DFT results

* H-covered Si(001)-2×1 with rebonded SB steps, reaction SiH2(g) + H* → SiH3* (insertion in a surface bond) at a surface Si atom that is rebonded to a step, 4.73 nm² cell: HSE06-D3(BJ)//r2SCAN+rVV10 (remark: not checked against measurements; a structure isn't fully relaxed) product energy referenced to the separated reactants -3.03 eV